At the DFT-r2SCAN level, γ-bismuth tin oxide (+2% axial strain along [110] at fixed cross-section) shows a mean distance to the nearest neighbour of 2.141 Å, a shortest distance from Sn to its first shell of neighbours of 2.068 Å and a longest distance from Sn to its first shell of neighbours of 2.101 Å.
According to DFT-r2SCAN, rhombohedral Cd3Hg4S3Se4 in R3m (lattice fixed to that of Cd3Pb4S3Se4) (remark: doubtful: a control may not isolate what it is meant to, or may not be quite as described) has a mean distance to the nearest neighbour of 2.629 Å and a mean distance from the Hg site to its 6 nearest neighbours of 3.001 Å.